* interstitial H at the (101) twin boundary in monoclinic HfO2, most stable interstitial site, charge -1, one solute atom per 0.82 nm²: r2SCAN (remark: not checked against measurements; no finite-size charge correction) segregation energy relative to an interstitial site in bulk HfO₂ (negative = favourable) -0.41 eV